{"formula": "CuTiV₂", "sg": "P4mm", "xc": "DFT-r2SCAN", "resistivity times mean free path along worst axis [×10⁻¹⁶ Ω m²]": 20.1}
{"formula": "Sr4AlSn3", "sg": "Pmm2", "xc": "DFT-r2SCAN", "resistivity times mean free path along worst axis [×10⁻¹⁶ Ω m²]": 473}
{"formula": "MnN", "sg": "Pmmn", "xc": "DFT-r2SCAN", "resistivity times mean free path along worst axis [×10⁻¹⁶ Ω m²]": 55.7}
{"formula": "Cs5Hg19", "sg": "I4/m", "xc": "DFT-r2SCAN", "resistivity times mean free path along worst axis [×10⁻¹⁶ Ω m²]": 72.5}
{"formula": "CoGe₃Zr", "sg": "Cmmm", "xc": "DFT-r2SCAN", "resistivity times mean free path along worst axis [×10⁻¹⁶ Ω m²]": 51.5}
{"formula": "Bi₂IrZr₄", "sg": "I4/mcm", "xc": "DFT-r2SCAN", "resistivity times mean free path along worst axis [×10⁻¹⁶ Ω m²]": 94.8}
{"formula": "CaNiCuGa2", "sg": "I-4m2", "xc": "DFT-r2SCAN", "resistivity times mean free path along worst axis [×10⁻¹⁶ Ω m²]": 12.6}
{"formula": "AuS₂SeSn₄", "sg": "P2/m", "xc": "DFT-r2SCAN", "resistivity times mean free path along worst axis [×10⁻¹⁶ Ω m²]": 25.9}
{"formula": "PtRh", "sg": "R-3m", "xc": "DFT-r2SCAN", "resistivity times mean free path along worst axis [×10⁻¹⁶ Ω m²]": 3.65}
{"formula": "Au₃Mg₈Sn₂", "sg": "Cmmm", "xc": "DFT-r2SCAN", "resistivity times mean free path along worst axis [×10⁻¹⁶ Ω m²]": 32.5}
{"formula": "La2RhPd", "sg": "C2/m", "xc": "DFT-r2SCAN", "resistivity times mean free path along worst axis [×10⁻¹⁶ Ω m²]": 18.8}
{"formula": "Au₅In₄Sn", "sg": "I4/m", "xc": "DFT-r2SCAN", "resistivity times mean free path along worst axis [×10⁻¹⁶ Ω m²]": 11.2}
{"formula": "YPdIn4", "sg": "Cmcm", "xc": "DFT-r2SCAN", "resistivity times mean free path along worst axis [×10⁻¹⁶ Ω m²]": 38.4}
{"formula": "Ba3Ge2Si", "sg": "Pnma", "xc": "DFT-r2SCAN", "resistivity times mean free path along worst axis [×10⁻¹⁶ Ω m²]": 169}
{"formula": "AsS₂Te₃Y₆", "sg": "C2/m", "xc": "r2SCAN+rVV10", "resistivity times mean free path along worst axis [×10⁻¹⁶ Ω m²]": 66.0}
{"formula": "Ge₂LaZn₂", "sg": "P4/nmm", "xc": "DFT-r2SCAN", "resistivity times mean free path along worst axis [×10⁻¹⁶ Ω m²]": 129}
{"formula": "Cu₂Ga₃NiScZr₂", "sg": "Amm2", "xc": "DFT-r2SCAN", "resistivity times mean free path along worst axis [×10⁻¹⁶ Ω m²]": 32.0}
{"formula": "Ga₉Pd₃Sr", "sg": "C2/m", "xc": "DFT-r2SCAN", "resistivity times mean free path along worst axis [×10⁻¹⁶ Ω m²]": 20.4}
{"formula": "LaMg2CuAu4", "sg": "R-3m", "xc": "DFT-r2SCAN", "resistivity times mean free path along worst axis [×10⁻¹⁶ Ω m²]": 23.4}
{"formula": "ZrNbAs", "sg": "I4/mmm", "xc": "DFT-r2SCAN", "resistivity times mean free path along worst axis [×10⁻¹⁶ Ω m²]": 18.0}
{"formula": "GaPt₄Si₃Sr₂", "sg": "P-4m2", "xc": "DFT-r2SCAN", "resistivity times mean free path along worst axis [×10⁻¹⁶ Ω m²]": 31.6}
{"formula": "Bi₂Ga₃", "sg": "R-3c", "xc": "r2SCAN+rVV10", "resistivity times mean free path along worst axis [×10⁻¹⁶ Ω m²]": 20.8}
{"formula": "AlPd₂Sn", "sg": "P4/mmm", "xc": "DFT-r2SCAN", "resistivity times mean free path along worst axis [×10⁻¹⁶ Ω m²]": 20.4}
{"formula": "AlBaSrZn", "sg": "R3m", "xc": "r2SCAN+rVV10", "resistivity times mean free path along worst axis [×10⁻¹⁶ Ω m²]": 65.8, "spin polarisation of current [%]": -15}